compound & space group & method & V/N [Å³/atom] \\
\hline
AcO₄V & Cmce & DFT (r2SCAN) & 16 \\
Au₂C₂TaTi₂ & R3̄m & DFT (r2SCAN) & 14 \\
Be2GeTe4 & I-42m & r2SCAN+rVV10 & 27 \\
Ba₄Mn₈O₂₇Sr₅Ti & R3̄m & DFT (r2SCAN) & 13 \\